DFT results

compound  space group  functional  result
Ge4Ir3Mg2Pt  P-4m2  DFT (r2SCAN)  main component Vzz of the EFG tensor at Mg 1.05 ×10²¹ V/m²; electric field gradient asymmetry η at the magnesium nucleus 0.01; unsigned quadrupole coupling constant (QCC) of Mg 5.04 MHz; frequency of the uppermost Mg NQR line 1.51 MHz
C6H7Br2NO  P21/c  r2SCAN+rVV10  main component Vzz of the EFG tensor at O -17.3 ×10²¹ V/m²; electric field gradient asymmetry η at the oxygen nucleus 0.96; unsigned quadrupole coupling constant (QCC) of O 10.7 MHz; frequency of the uppermost O NQR line 2.85 MHz; main component Vzz of the EFG tensor at N -7.38 ×10²¹ V/m²; electric field gradient asymmetry η at the nitrogen nucleus 0.14
Ir3PdTi4  Pmma  DFT (r2SCAN)  main component Vzz of the EFG tensor at Pd 5.49 ×10²¹ V/m²; electric field gradient asymmetry η at the palladium nucleus 0.13; unsigned quadrupole coupling constant (QCC) of Pd 87.6 MHz; frequency of the uppermost Pd NQR line 26.2 MHz
Al2Hf3  P42/mnm  DFT (r2SCAN)  main component Vzz of the EFG tensor at Al 1.28 ×10²¹ V/m²; electric field gradient asymmetry η at the aluminum nucleus 0.03; unsigned quadrupole coupling constant (QCC) of Al 4.55 MHz; frequency of the uppermost Al NQR line 1.36 MHz
PdSnSr  C2/m  DFT (r2SCAN)  main component Vzz of the EFG tensor at Sr -3.32 ×10²¹ V/m²; electric field gradient asymmetry η at the strontium nucleus 0.07; unsigned quadrupole coupling constant (QCC) of Sr 24.5 MHz; frequency of the uppermost Sr NQR line 4.08 MHz; main component Vzz of the EFG tensor at Pd 13.2 ×10²¹ V/m²; electric field gradient asymmetry η at the palladium nucleus 0.50
CrMgSe2  P4/mmm  DFT (r2SCAN)  main component Vzz of the EFG tensor at Mg 0.04 ×10²¹ V/m²
BaZnBe2(BO3)2F2  P-3  DFT (r2SCAN)  main component Vzz of the EFG tensor at Ba 7.94 ×10²¹ V/m²; electric field gradient asymmetry η at the barium nucleus 0.00; unsigned quadrupole coupling constant (QCC) of Ba 45.3 MHz; frequency of the uppermost Ba NQR line 22.7 MHz; main component Vzz of the EFG tensor at Zn -2.42 ×10²¹ V/m²; electric field gradient asymmetry η at the zinc nucleus 0.00
RbBa2V2F11  I4/mmm  r2SCAN+U  main component Vzz of the EFG tensor at Rb -3.45 ×10²¹ V/m²; electric field gradient asymmetry η at the rubidium nucleus 0.00; unsigned quadrupole coupling constant (QCC) of Rb 11.1 MHz; frequency of the uppermost Rb NQR line 5.56 MHz; main component Vzz of the EFG tensor at Ba -2.41 ×10²¹ V/m²; electric field gradient asymmetry η at the barium nucleus 0.00
CsMnMo2O8  C2/m  r2SCAN+U  main component Vzz of the EFG tensor at Cs -5.34 ×10²¹ V/m²; electric field gradient asymmetry η at the cesium nucleus 0.54; unsigned quadrupole coupling constant (QCC) of Cs 0.442 MHz; frequency of the uppermost Cs NQR line 0.092 MHz; main component Vzz of the EFG tensor at Mn -4.58 ×10²¹ V/m²; electric field gradient asymmetry η at the manganese nucleus 0.08
II-Nb2Ni4O9  -  r2SCAN+U  main component Vzz of the EFG tensor at Nb 6.28 ×10²¹ V/m²; electric field gradient asymmetry η at the niobium nucleus 0.10; unsigned quadrupole coupling constant (QCC) of Nb 48.6 MHz; frequency of the uppermost Nb NQR line 8.09 MHz
BiLi4NiO6  C2  r2SCAN+U  main component Vzz of the EFG tensor at Bi -14.5 ×10²¹ V/m²; electric field gradient asymmetry η at the bismuth nucleus 0.47; unsigned quadrupole coupling constant (QCC) of Bi 148 MHz; frequency of the uppermost Bi NQR line 24.3 MHz; main component Vzz of the EFG tensor at Ni 8.07 ×10²¹ V/m²; electric field gradient asymmetry η at the nickel nucleus 0.06
CsF5NiPd  Imma  r2SCAN+U  main component Vzz of the EFG tensor at Cs 8.60 ×10²¹ V/m²; electric field gradient asymmetry η at the cesium nucleus 0.35; unsigned quadrupole coupling constant (QCC) of Cs 0.713 MHz; frequency of the uppermost Cs NQR line 0.151 MHz; main component Vzz of the EFG tensor at Ni -1.55 ×10²¹ V/m²; electric field gradient asymmetry η at the nickel nucleus 0.38
Ge2PdSc2  P4/mbm  DFT (r2SCAN)  main component Vzz of the EFG tensor at Sc -1.95 ×10²¹ V/m²; electric field gradient asymmetry η at the scandium nucleus 0.02; unsigned quadrupole coupling constant (QCC) of Sc 10.4 MHz; frequency of the uppermost Sc NQR line 2.23 MHz; main component Vzz of the EFG tensor at Pd -3.99 ×10²¹ V/m²; electric field gradient asymmetry η at the palladium nucleus 0.00
BaPdPtSn  R3m  DFT (r2SCAN)  main component Vzz of the EFG tensor at Ba -15.1 ×10²¹ V/m²; electric field gradient asymmetry η at the barium nucleus 0.00; unsigned quadrupole coupling constant (QCC) of Ba 86.4 MHz; frequency of the uppermost Ba NQR line 43.2 MHz; main component Vzz of the EFG tensor at Pd 9.33 ×10²¹ V/m²; electric field gradient asymmetry η at the palladium nucleus 0.00
ordered Sr0.5Ca0.5O  R-3m  DFT (r2SCAN)  main component Vzz of the EFG tensor at Sr -3.46 ×10²¹ V/m²; electric field gradient asymmetry η at the strontium nucleus 0.00; unsigned quadrupole coupling constant (QCC) of Sr 25.5 MHz; frequency of the uppermost Sr NQR line 4.25 MHz; main component Vzz of the EFG tensor at Ca 1.10 ×10²¹ V/m²; electric field gradient asymmetry η at the calcium nucleus 0.00
Au2La2Ni  C2/m  DFT (r2SCAN)  main component Vzz of the EFG tensor at Ni 6.18 ×10²¹ V/m²; electric field gradient asymmetry η at the nickel nucleus 0.98; unsigned quadrupole coupling constant (QCC) of Ni 24.2 MHz; frequency of the uppermost Ni NQR line 13.9 MHz
CaCuSi3  I4mm  DFT (r2SCAN)  main component Vzz of the EFG tensor at Ca 0.69 ×10²¹ V/m²; electric field gradient asymmetry η at the calcium nucleus 0.00; unsigned quadrupole coupling constant (QCC) of Ca 0.685 MHz; frequency of the uppermost Ca NQR line 0.147 MHz; main component Vzz of the EFG tensor at Cu -1.93 ×10²¹ V/m²; electric field gradient asymmetry η at the copper nucleus 0.00
CaF6SrZn  P-31c  DFT (r2SCAN)  main component Vzz of the EFG tensor at Sr -0.46 ×10²¹ V/m²; electric field gradient asymmetry η at the strontium nucleus 0.00; unsigned quadrupole coupling constant (QCC) of Sr 3.39 MHz; frequency of the uppermost Sr NQR line 0.566 MHz; main component Vzz of the EFG tensor at Ca 2.43 ×10²¹ V/m²; electric field gradient asymmetry η at the calcium nucleus 0.00
Au5Mn  P-62m  DFT (r2SCAN)  main component Vzz of the EFG tensor at Mn -0.53 ×10²¹ V/m²; electric field gradient asymmetry η at the manganese nucleus 0.42; unsigned quadrupole coupling constant (QCC) of Mn 4.22 MHz; frequency of the uppermost Mn NQR line 1.23 MHz
Cl6K3NaV  R-3c  r2SCAN+U+rVV10  main component Vzz of the EFG tensor at Cl 4.85 ×10²¹ V/m²; electric field gradient asymmetry η at the chlorine nucleus 0.22; unsigned quadrupole coupling constant (QCC) of Cl 9.59 MHz; frequency of the uppermost Cl NQR line 4.83 MHz
AsRbS3  P21  r2SCAN+rVV10  main component Vzz of the EFG tensor at Rb -1.22 ×10²¹ V/m²; electric field gradient asymmetry η at the rubidium nucleus 0.54; unsigned quadrupole coupling constant (QCC) of Rb 3.92 MHz; frequency of the uppermost Rb NQR line 2.06 MHz; main component Vzz of the EFG tensor at As -23.1 ×10²¹ V/m²; electric field gradient asymmetry η at the arsenic nucleus 0.30
AcReH9  P63/mmc  DFT (r2SCAN)  main component Vzz of the EFG tensor at Ac -20.9 ×10²¹ V/m²; electric field gradient asymmetry η at the actinium nucleus 0.00; main component Vzz of the EFG tensor at Re -2.19 ×10²¹ V/m²; electric field gradient asymmetry η at the rhenium nucleus 0.02; unsigned quadrupole coupling constant (QCC) of Re 103 MHz; frequency of the uppermost Re NQR line 30.9 MHz
BaPtSr  P3m1  r2SCAN+rVV10  main component Vzz of the EFG tensor at Ba -2.24 ×10²¹ V/m²; electric field gradient asymmetry η at the barium nucleus 0.00; unsigned quadrupole coupling constant (QCC) of Ba 12.8 MHz; frequency of the uppermost Ba NQR line 6.39 MHz; main component Vzz of the EFG tensor at Sr 0.93 ×10²¹ V/m²; electric field gradient asymmetry η at the strontium nucleus 0.00
C12H12BiBr3N2  P-1  r2SCAN+rVV10  main component Vzz of the EFG tensor at Bi 21.5 ×10²¹ V/m²; electric field gradient asymmetry η at the bismuth nucleus 0.25; unsigned quadrupole coupling constant (QCC) of Bi 219 MHz; frequency of the uppermost Bi NQR line 36.4 MHz